formula	method	remark	result
amorphous Sb48In10Te27Se15	r2SCAN+rVV10	a learned potential made the glass	density (d) 5.906 g/cm3; Young's modulus E 27.3 GPa; average coordination number Z 2.97; average nearest-neighbor bond length 2.853 Å; energy of formation from the elements -0.0738 eV per atom
amorphous As–Te (24 at.% As and 76 at.% Te)	a learned potential	-	mass per unit volume 5.637 g/cm3; number density 29.53 atoms/nm³; MCN 2.557
amorphous Si-Ba-O-N (cation ratio Si:Ba = 75:25, N/(N+O) = 0.21)	r2SCAN+rVV10	a learned potential made the glass	density (d) 3.430 g/cm3; Young's modulus E 74.5 GPa; mean number of nearest neighbours around a cation 4.86; average nearest-neighbor bond length 2.117 Å; energy of formation from the elements -2.66 eV per atom
amorphous Al0.56Si0.44Ox	r2SCAN+rVV10	a learned potential made the glass	density (d) 2.718 g/cm3; Young's modulus E 108 GPa; mean number of nearest neighbours around a cation 4.26; average nearest-neighbor bond length 1.725 Å; energy of formation from the elements -3.05 eV per atom
amorphous Sn0.62Al0.25Ga0.08Zr0.05Ox	r2SCAN+rVV10	a learned potential made the glass	density (d) 5.821 g/cm3; Young's modulus E 135 GPa; mean number of nearest neighbours around a cation 5.55; average nearest-neighbor bond length 2.010 Å; energy of formation from the elements -2.17 eV per atom
amorphous Fe–Si–P (69 at.% Fe, 6 at.% Si and 25 at.% P)	DFT-r2SCAN	a learned potential made the glass	density (d) 6.803 g/cm3; average coordination number Z 11.7; average nearest-neighbor bond length 2.533 Å; energy of formation from the elements -0.168 eV per atom
amorphous Al-Lu-Zr-O-N (cation ratio Al:Lu:Zr = 76:16:8, N/(N+O) = 0.5)	r2SCAN+rVV10	a learned potential made the glass	density (d) 4.669 g/cm3; Young's modulus E 175 GPa; mean number of nearest neighbours around a cation 4.58; average nearest-neighbor bond length 1.976 Å; energy of formation from the elements -2.33 eV per atom
amorphous Al-Sc-Zr-O-N (cation ratio Al:Sc:Zr = 88:6:6, N/(N+O) = 0.29)	r2SCAN+rVV10	a learned potential made the glass	density (d) 3.341 g/cm3; Young's modulus E 170 GPa; mean number of nearest neighbours around a cation 4.51; average nearest-neighbor bond length 1.881 Å; energy of formation from the elements -2.67 eV per atom
amorphous Si51Li34Ge15 oxide	r2SCAN+rVV10	a learned potential made the glass	density (d) 2.725 g/cm3; Young's modulus E 71.5 GPa; mean number of nearest neighbours around a cation 3.98; average nearest-neighbor bond length 1.768 Å; energy of formation from the elements -2.62 eV per atom
amorphous Si-Al-Mg-B-O-N (cation ratio Si:Al:Mg:B = 61:15:13:11, N/(N+O) = 0.6)	r2SCAN+rVV10	a learned potential made the glass	density (d) 2.790 g/cm3; Young's modulus E 162 GPa; mean number of nearest neighbours around a cation 3.99; average nearest-neighbor bond length 1.768 Å; energy of formation from the elements -1.78 eV per atom
amorphous In18Ga8Te74	r2SCAN+rVV10	a learned potential made the glass	density (d) 5.662 g/cm3; Young's modulus E 22.8 GPa; average coordination number Z 3.03; average nearest-neighbor bond length 2.825 Å; energy of formation from the elements -0.170 eV per atom
amorphous AlHfOx (Al:Hf = 89:11)	r2SCAN+rVV10	a learned potential made the glass	density (d) 4.035 g/cm3; Young's modulus E 160 GPa; mean number of nearest neighbours around a cation 4.73; average nearest-neighbor bond length 1.850 Å; energy of formation from the elements -3.29 eV per atom